Simulation summary

crystal  symmetry  system  theory  remark  result
In-Ga-Zn oxide (amorphous, 2:1:1 metal atomic ratio)  -  O atom (bonded to 4 In at 2.07 to 2.39 Å), defect-free, quenched sample 2  HSE06 on r²SCAN geometries  such values missed their lab check; a learned potential made the glass  oxygen-17 quadrupolar coupling C_Q -4.48 MHz
otherwise unpassivated Si(001)-(2×1)  -  reaction SiH2Cl* → SiHCl* + H* (decomposition of an adsorbed fragment; the group's H moves to a surface Si atom that is three or more bonds from its site, and its Si atom bonds to a surface Si atom that is two bonds from its site) at the two atoms of one dimer (Si-SiH2Cl and Si-Cl), 2.36 nm² cell  transition-state theory on HSE06-D3(BJ)//r²SCAN+rVV10  r2SCAN+rVV10 missed its lab check on barriers; a bare dimer is flat rather than buckled in some state; a spin crossing wasn't calculated  common logarithm of the reaction rate constant over the barrier (s⁻¹) at T = 400 °C 5.6; common logarithm of the reaction rate constant over the barrier (s⁻¹) at T = 600 °C 7.2; common logarithm of the reaction rate constant over the barrier (s⁻¹) at T = 800 °C 8.3; common logarithm of the reaction rate constant over the barrier (s⁻¹) at T = 1000 °C 9.0
SnO2 (P42/mnm) doped on the Sn site at an atomic ratio Mo/(Mo + Sn) = 2.08% (5.7×10²⁰ cm⁻³)  -  periodic array of neutral dopants, at the undoped r2SCAN lattice, no spin-orbit coupling  r2SCAN meta-GGA  the same calculation in HSE06 missed its lab check; dopant states pin the Fermi level, so the carrier count is an estimate  increase in the optical gap ΔEg,opt (undoped host, rigid bands, equal electron density) 0.376 eV; rigid-band electron optical effective mass of the undoped host at equal carrier density 0.264 m0; unscreened plasma frequency ħω_p (rigid-band model of the undoped host, same electron density) 0.735 eV
clean GaN(10-10) surface  -  neutral B atom on Ga's site, 1.32 nm² cell  ωB97M-V//r²SCAN+rVV10  r2SCAN+rVV10 missed its lab check  surface segregation energy from the 6th atomic layer, negative if favorable -1.92 eV; segregation energy from the 6th to the 2nd atomic layer, negative if favorable -0.59 eV; segregation energy, 6th atomic layer → 3rd atomic layer (negative = favourable) -0.09 eV; layer-6-to-layer-4 segregation energy, negative values favour segregation -0.10 eV
In-Ga-Zn oxide (amorphous, 10:1:1 metal atomic ratio)  -  In atom (neighbours O at 2.13, 2.19, 2.20, 2.24 and 2.26 Å; H at 1.89 Å; nearest metal Ga at 3.23 Å; 1.89 Å from the defect) at an O vacancy holding two H (charge +2; as one H on metal and a hydroxyl; the missing O was bonded to 2 In, 1 Ga and 1 Zn; nearest metals In at 2.1 Å, Zn at 2.2 Å, In at 2.2 Å, Ga at 2.4 Å and Ga at 3.7 Å)  r2SCAN meta-GGA  such values missed their lab check, which had only other elements; a learned potential made the glass  ¹¹⁵In nuclear quadrupole coupling constant (C_Q) 130 MHz; quadrupolar asymmetry parameter ηQ 0.55
gas-phase MoOF4·SiH(OSiH3)3 reactant adduct prior to conversion into Mo(Si(OSiH3)3)(OH)F4  -  singlet; second reactant: a molecular model of a hydride; surface modeled: silica  ωB97M-V//ωB97X-D3(BJ)  not checked against measurements  enthalpy relative to the separated reactants at 298 K -59.5 kJ/mol
alpha-gallium nitride  -  vacancy–oxygen complex (v_{N}–O_{N}), in its lowest form at each charge  r2SCAN meta-GGA  the pair may not be bound; not checked against measurements  minimum principal component of the elastic dipole tensor, charge state +2, Fermi level at the valence band maximum (positive for expansion) -3.1 eV; intermediate principal double-force moment of the defect (elastic dipole, positive = expansive), charge +2, Fermi level at the top of the valence band 2.0 eV; P1 in the +2 charge state for EF = Ev (elastic dipole principal values ordered P1 ≥ P2 ≥ P3, positive for dilatation of the crystal) 4.2 eV
ordinary Si–Si bond in the vicinity of the interface of nitrided SiO2 with (001) silicon  -  1.2 Å into the Si from interface 1, total charge 0, reaction: Si-Si + H2 → Si-H + H-Si  r2SCAN meta-GGA  one path at one site in one model; not checked against measurements  formation energy of the initial state from the neutral site and gas-phase H2 0.03 eV; transition-state energy relative to the isolated neutral site and gas-phase H2 2.19 eV; ΔEFS vs. neutral site + H2(g) 1.02 eV
gas-phase ion-pair formation e⁻ + PH2(NMe2) → PH(NMe2)⁺ + H⁻ + e⁻  -  -  B2GP-PLYP-D3(BJ)//ωB97X-D3(BJ)  not checked against measurements  thermochemical threshold Eth(0 K) 9.16 eV
interstitial H in amorphous Ga-Zn oxide (Ga:Zn = 1:5)  -  mean over samples  HISS  a learned potential made the glass; the activation energy is too high, to judge by measurements  migration energy for long-range transport measured from the global-minimum site, charge state +1 1.42 eV
a-SiO2 with a surface OH coverage of 4.1 per nm²  -  reaction O-H* + HfCp2Me2 → O-Hf(C5H5)2Me* + CH4 (HfCp2Me2 = bis(cyclopentadienyl)dimethylhafnium) at a full inhibitor layer of (dimethylamino)trimethylsilane (bound by SiMe3(NMe2) + H* → SiC3H9* + C2H7N; 2.8 per nm²), 1.45 nm² cell, gas at 10 Pa  transition-state theory on rev-vdW-DF2//r²SCAN+rVV10  not checked against measurements; an upper limit; from a constrained structure, not a true saddle; one patch of a glass that a learned potential made; the final products' energy is unknown; the slab has a lower form; the true top may be higher; with estimated vibrations  lg(r_net / s⁻¹) per site, competing pathways excluded, T = 150 °C -28.9; lg(r_net / s⁻¹) per site, competing pathways excluded, T = 250 °C -23.8; lg(r_net / s⁻¹) per site, competing pathways excluded, T = 350 °C -20.2
α-Al2O3(0001) (hydroxylated, bridging OH: 15.3 nm⁻²)  -  band of the bend of OH bonded to two Al (the highest in wavenumber of 5 such; one mode per cell) at the reacting site after the step O-H* + MoCl5 → O-MoCl4* + HCl, 1.4 nm² cell  r²SCAN+rVV10  not checked against measurements; the product may have lower forms  infrared band strength per cell for out-of-plane polarisation 0.8 km/mol
gas-phase reaction SnH3F → SnH2F + H  -  -  PBE0-D3(BJ)  -  reactant Sn-H distance to the leaving group 1.703 Å; Σ(Wiberg-Mayer bond orders) to the leaving ligand 0.93; relaxed stretching force constant of the bond being broken 226 N/m; Bader charge of the leaving ligand in the reactant -0.33 e; electronic bond dissociation energy without fragment relaxation 318 kJ/mol
In-Ga-Zn oxide (amorphous, 1:1:4 metal atomic ratio)  -  O atom (bonded to 1 Ga and 3 Zn; 3.17 Å from the defect) at interstitial H (charge -1; as H on metal; nearest metals Zn at 1.7 Å, In at 2.0 Å, Zn at 2.4 Å, Zn at 3.1 Å and Ga at 3.3 Å)  HSE06 on r²SCAN geometries  such values missed their lab check; a learned potential made the glass; usually not the lowest form at this charge  oxygen-17 quadrupolar coupling C_Q 2.44 MHz
reaction Ir(EtCp)(chd)* → Ir(cyclo[C(CHCH3)CHCHCHCH])(chd)* + H* on Ir(111) precovered with 7.4 O per nm²  -  1.61 nm² cell, chd: 1,3-cyclohexadiene  harmonic transition-state theory on RPBE//rev-vdW-DF2  includes a transfer of charge that depends on the cell, and is probably overstated; an adsorbed state may be short-lived; the barrier may be too high, as the path starts above the reactants' lowest state; may be too fast, as any rise to the separated fragments isn't counted; the reactant is unbound in this method, so this means little  200 °C forward rate constant, log10(k/s⁻¹) -4.5; 300 °C forward rate constant, log10(k/s⁻¹) -1.6; 400 °C forward rate constant, log10(k/s⁻¹) 0.4
gas-phase reaction Ba(OtBu)2 → Ba(OH)(OtBu) + Me2C=CH2  -  -  transition-state theory on ωB97M(2)//PBE0-D3(BJ)  not checked against measurements  log10 of the high-pressure-limit unimolecular rate constant k∞ in s⁻¹ at 200 °C -15.8; log10 of the high-pressure-limit unimolecular rate constant k∞ in s⁻¹ at 300 °C -10.8; log10 of the high-pressure-limit unimolecular rate constant k∞ in s⁻¹ at 400 °C -7.2
bare (-111) surface of monoclinic HfO2  -  Si atom (in C3H9Si; bonded to 3 C, and to O of the surface) of reacted SiMe3(NHSiMe3) (split into C3H9Si (on O) and C3H10NSi (on Hf)), coverage 0.76 per nm²  r²SCAN ΔSCF on r²SCAN+rVV10 geometries  not checked against measurements; other products may be lower  core-level Si 2p3/2 binding-energy shift (relative to Si bonded to N and 3 C in gaseous SiMe3(NHSiMe3)) 0.26 eV; initial-state part of the Si 2p3/2 shift (relative to Si bonded to N and 3 C in gaseous SiMe3(NHSiMe3)) 1.20 eV; final-state (screening) part of the Si 2p3/2 shift (relative to Si bonded to N and 3 C in gaseous SiMe3(NHSiMe3)) -0.94 eV
AlCpI2 adsorbed on Al/Ni-terminated NiAl(110)  -  -  RPBE//rev-vdW-DF2  the same calculation in rev-vdW-DF2 missed its lab check; some starts fell apart, so it may be short-lived  energy of adsorption (negative = exothermic) -0.33 eV; ΔEf [Al(s), CH4(g), HI(g), H2(g) reference] 4.29 eV
non-crystalline HfF4  -  reaction Hf(OCH3)2* + 2 F* → Hf vacancy + HfF2(OCH3)2(g) at a top Hf atom (originally bonded to 6 F), 1.39 nm² cell  r²SCAN+rVV10  not checked against measurements; one site of one small amorphous model  desorption energy (E_des) of the etch product 3.71 eV
(0001)-oriented β-Si3N4 with surface concentrations of 6.0 × 10¹⁴ NH2/cm² and 6.0 × 10¹⁴ NH/cm²  -  surface N atom (bonded to 3 Si, and to Hf of the adsorbate; 1.2 Å below the adsorbate-free surface's top heavy atom) beside the adsorbed product of the step N-H* + N-Hf(NMe2)3* → (N)2Hf(NMe2)2* + HNMe2 (earlier: Hf(NMe2)4 binds at N-H and loses NMe2 as HNMe2), coverage 0.67 per nm²  PBEsol ΔSCF on r²SCAN+rVV10 geometries  its lab check passed, but had no case like this; the product may have lower forms  N 1s binding energy (referenced to the vacuum level of the adsorbate-free surface, calibrated to one measured line) 400.87 eV; N 1s CLS relative to the substrate component 0.32 eV
Br atom adsorbed on Mo(110) at a B precoverage of 23.2 nm⁻²  -  1.12 nm² cell  rev-vdW-DF2  this method missed its lab check on clean surfaces  energy of adsorption (negative = exothermic) -2.79 eV; coverage-induced change in adsorption energy from the clean surface (positive if weaker) 1.26 eV
gaseous GaEt2Cl  -  name: chlorodiethylgallium  ωB97M-V without VV10//ωB97X-D3(BJ)  not checked against measurements  electronic contribution to the mean static polarizability 13.9 Å³
reactant complex of the gas-phase reaction Hf(CH3O)(MeCp)2(CH3) + SiH3NHSiH3 → Hf(N(SiH3)2)(MeCp)2(CH3) + CH3OH  -  singlet; second reactant: a molecular model of an imide bridge; surface modeled: silicon nitride  r²SCAN-D4//ωB97X-D3(BJ)  not checked against measurements  enthalpy relative to the separated reactants at 298 K -29.5 kJ/mol
epitaxial Al0.25Ga0.75As constrained to the in-plane lattice of its GaAs(001) substrate  -  Al atom (bonded to 4 As at 2.45 Å; 0.7 Å into the Al0.25Ga0.75As from the interface) in a stack  HSE06 ΔSCF  atoms' shifts narrowly missed their lab check; one small model of the interface; the alloy is an ordered stand-in; the frozen core made Al's shifts 12% off in test molecules  Al 2p CLS vs. mean BE inside Al0.25Ga0.75As 0.00 eV
the gas-phase ion-pair formation e⁻ + NbI → Nb⁺ + I⁻ + e⁻  -  -  r²SCAN-D4//ωB97X-D3(BJ)  not checked against measurements; an atom's spin-orbit lowering may be too small  thermochemical threshold Eth(0 K) 7.24 eV
InP  P63mc  slip by 1/3[-1-123] on (11-22), between atomic planes 1.33 Å apart  LDA on r²SCAN geometries  not checked against measurements  unstable stacking-fault energy, relaxed only along the normal 1635 mJ/m²
Cu(111) (clean surface)  -  ordered monolayer of the phosphonic acid C12H27O3P (R-PO(OH)2 → RPO3* + H2, R = dodecyl)  optB88-vdW on rev-vdW-DF2 geometries  this kind of calculation missed its lab check; at one density or more, includes a rearrangement of the surface; at one density or more, without spin, though the layer may be magnetic  surface density that minimises the energy per adsorbed molecule (3.64, 4.55 and 5.21 compared) 4.55 molecules/nm²
freestanding Hf0.5Zr0.5O2 membrane with (001) faces and 6 cation layers, derived from the polar oIII polymorph (Pca2_1)  -  polar axis c, Hf and Zr in alternate planes, with 1 H2O taken up on each face and 1 × (H⁺ taken off on the positive face and H⁺ added on the negative face) per 26 Å² cell  PBEsol on r²SCAN+rVV10 geometries  not checked against measurements; rough, as the bare film leaves this phase  total adsorption energy E_ads of H2O per cell, referenced to the clean film (negative = exothermic) -2.962 eV
hydroxylated MgO (111) surface carrying 13.1 bridging OH per square nanometre  -  reaction O-H* + O-Mg(C5H5)* → (O)2Mg* + CpH (later ligand exchange; following O-H* + MgCp2 → O-Mg(C5H5)* + CpH; the grafted Mg is bonded to one O and two OH of the surface), 0.91 nm² cell  r²SCAN+rVV10  not checked against measurements  net reaction energy to the desorbed, separated products 2.71 eV
dissociation of adsorbed O2 into 2 adsorbed O atoms on Al/Ir-terminated IrAl(110)  -  -  r²SCAN+rVV10//rev-vdW-DF2  not checked against measurements  ΔE_rxn (species adsorbed separately) -4.50 eV
Si + Pb system (two neutral atoms in free space)  -  lowest electronic state found, relative to the separate atoms  scalar-relativistic LDA  not checked against measurements  interatomic potential energy U(r) at r = 0.6 Å 948.9 eV; interatomic potential energy U(r) at r = 0.7 Å 571.9 eV; interatomic potential energy U(r) at r = 0.8 Å 350.4 eV; interatomic potential energy U(r) at r = 0.9 Å 215.8 eV
dissociative electron capture by Y(SiH3)3 in the gas phase giving Y(SiH3)2 + SiH3⁻  -  -  r²SCAN-D4//ωB97X-D3(BJ)  not checked against measurements  thermochemical threshold Eth(0 K) 1.01 eV